DFT results

Within r2SCAN, the (010) surface plane of VWAsP (No. 31) (11.4 Å film) is found to have a surface energy of 2.13 J/m^2.

Within vdW-DF-cx, the (100) surface plane of MnNi5 (No. 65) (7.0 Å film) (remark: doubtful: it includes the strain energy of another functional's geometry) is found to have a surface energy of 2.97 J/m^2.